{"formula": "orthorhombic MgSn₃O₄", "sg": "Cmcm", "xc": "rev-vdW-DF2", "density of states within about 0.4 eV of the Fermi level [states/eV per atom]": 0.163}
{"formula": "BaCaGa", "sg": "P-1", "xc": "HSE06", "density of states within about 0.4 eV of the Fermi level [states/eV per atom]": 0.610}